Calculations on SrPt$_2$SbGe (space group P4/nmm) with PET-OMAD-S (machine-learned potential) yield a lowest optical phonon at the zone centre (negative if imaginary) of -45.26 cm⁻¹.
With MACE-MPA-0 (machine-learned potential), we obtain for Pr$_2$O$_2$Te (space group P$\bar{3}$m1) a lowest optical phonon at the zone centre (negative if imaginary) of 86.43 cm⁻¹.
With EAM (force field), we obtain for CoAu5 (space group C2/m) a lowest optical phonon at the zone centre (negative if imaginary) of 54.77 cm⁻¹.
Calculations on AlBN$_2$ (space group P3m1) (+1.5% equibiaxial strain in (0001)) with PBEsol yield a lowest optical phonon at the zone centre (negative if imaginary) of 301.7 cm⁻¹, a mean electronic relative permittivity of 4.946, a long-wavelength refractive index (mean over directions) of 2.224 and a birefringence (extraordinary less ordinary index) of -0.029.